NaBaNiH3 [P6_3/mmc, #194] by r²SCAN shifted to the HSE06 gap => theoretical absorption edge offset above E_g 0.45 eV, direct absorption edge (α = 10 μm⁻¹) 2.65 eV, absorption coefficient at 589 nm from direct transitions 0.00 per μm, maximum theoretical PV efficiency for a 0.5-micrometer-thick absorber (direct absorption only) 10.1 %
Y2OSe2 [Ibam, #72] by r²SCAN shifted to the HSE06 gap => theoretical absorption edge offset above E_g 1.42 eV, direct absorption edge (α = 10 μm⁻¹) 3.61 eV, absorption coefficient at 589 nm from direct transitions 0.056 per μm, maximum theoretical PV efficiency for a 0.5-micrometer-thick absorber (direct absorption only) 4.4 %
LaCrOS2 [Pnma, #62] by r²SCAN shifted to the HSE06 gap => theoretical absorption edge offset above E_g 0.47 eV, direct absorption edge (α = 10 μm⁻¹) 2.62 eV, absorption coefficient at 589 nm from direct transitions 0.00 per μm, maximum theoretical PV efficiency for a 0.5-micrometer-thick absorber (direct absorption only) 9.5 %
RbNaPaS3 [P2_1/m, #11] by r²SCAN+rVV10 shifted to the HSE06 gap => theoretical absorption edge offset above E_g 0.11 eV, direct absorption edge (α = 10 μm⁻¹) 2.07 eV, absorption coefficient at 589 nm from direct transitions 11 per μm, maximum theoretical PV efficiency for a 0.5-micrometer-thick absorber (direct absorption only) 18.2 %
BaTa(PO4)2 [C2/m, #12] by r²SCAN shifted to the HSE06 gap => theoretical absorption edge offset above E_g 1.00 eV, direct absorption edge (α = 10 μm⁻¹) 3.14 eV, absorption coefficient at 589 nm from direct transitions 0.00 per μm, maximum theoretical PV efficiency for a 0.5-micrometer-thick absorber (direct absorption only) 4.9 %
CsKO [R3m] by r²SCAN+rVV10 shifted to the HSE06 gap => theoretical absorption edge offset above E_g 0.60 eV, direct absorption edge (α = 10 μm⁻¹) 3.95 eV, absorption coefficient at 589 nm from direct transitions 0.00 per μm, maximum theoretical PV efficiency for a 0.5-micrometer-thick absorber (direct absorption only) 2.4 %
PdCrO4 [C2/c, #15] by r²SCAN shifted to the HSE06 gap => theoretical absorption edge offset above E_g 0.06 eV, direct absorption edge (α = 10 μm⁻¹) 2.57 eV, absorption coefficient at 589 nm from direct transitions 0.00 per μm, maximum theoretical PV efficiency for a 0.5-micrometer-thick absorber (direct absorption only) 12.0 %
Rb2Y2TeSe3 [P3m1] by r²SCAN+rVV10 shifted to the HSE06 gap => theoretical absorption edge offset above E_g 0.92 eV, direct absorption edge (α = 10 μm⁻¹) 3.10 eV, absorption coefficient at 589 nm from direct transitions 0.00 per μm, maximum theoretical PV efficiency for a 0.5-micrometer-thick absorber (direct absorption only) 3.5 %
LaOSe [Cmce, #64] by r²SCAN shifted to the HSE06 gap => theoretical absorption edge offset above E_g 0.92 eV, direct absorption edge (α = 10 μm⁻¹) 2.87 eV, absorption coefficient at 589 nm from direct transitions 0.00 per μm, maximum theoretical PV efficiency for a 0.5-micrometer-thick absorber (direct absorption only) 8.6 %
Cs2CeY2S6 [C2/m] by r²SCAN+rVV10 shifted to the HSE06 gap => theoretical absorption edge offset above E_g 0.16 eV, direct absorption edge (α = 10 μm⁻¹) 3.06 eV, absorption coefficient at 589 nm from direct transitions 0.00 per μm, maximum theoretical PV efficiency for a 0.5-micrometer-thick absorber (direct absorption only) 8.1 %
palladium disulfide [C2/m, #12] by r²SCAN+rVV10 shifted to the HSE06 gap => theoretical absorption edge offset above E_g 0.25 eV, direct absorption edge (α = 10 μm⁻¹) 1.55 eV, absorption coefficient at 589 nm from direct transitions 47 per μm, maximum theoretical PV efficiency for a 0.5-micrometer-thick absorber (direct absorption only) 22.9 %
Na2Cr3NbSe8 [P2/m, #10] by r²SCAN shifted to the HSE06 gap => theoretical absorption edge offset above E_g 0.03 eV, direct absorption edge (α = 10 μm⁻¹) 1.04 eV, absorption coefficient at 589 nm from direct transitions 17 per μm, maximum theoretical PV efficiency for a 0.5-micrometer-thick absorber (direct absorption only) 19.4 %
Ca3In2Sb4 [Pnnm, #58] by r²SCAN+rVV10 shifted to the HSE06 gap => theoretical absorption edge offset above E_g 0.20 eV, direct absorption edge (α = 10 μm⁻¹) 1.99 eV, absorption coefficient at 589 nm from direct transitions 20 per μm, maximum theoretical PV efficiency for a 0.5-micrometer-thick absorber (direct absorption only) 9.7 %
NaPuH2Br8 [P-1, #2] by r²SCAN+rVV10 shifted to the HSE06 gap => theoretical absorption edge offset above E_g 0.22 eV, direct absorption edge (α = 10 μm⁻¹) 2.15 eV, absorption coefficient at 589 nm from direct transitions 7.4 per μm, maximum theoretical PV efficiency for a 0.5-micrometer-thick absorber (direct absorption only) 24.9 %
K2UOSe3 [Immm, #71] by r²SCAN+rVV10 shifted to the HSE06 gap => theoretical absorption edge offset above E_g 0.05 eV, direct absorption edge (α = 10 μm⁻¹) 1.61 eV, absorption coefficient at 589 nm from direct transitions 10 per μm, maximum theoretical PV efficiency for a 0.5-micrometer-thick absorber (direct absorption only) 31.7 %
CsInP [C2/m, #12] by r²SCAN+rVV10 shifted to the HSE06 gap => theoretical absorption edge offset above E_g 0.61 eV, direct absorption edge (α = 10 μm⁻¹) 2.20 eV, absorption coefficient at 589 nm from direct transitions 6.4 per μm, maximum theoretical PV efficiency for a 0.5-micrometer-thick absorber (direct absorption only) 15.9 %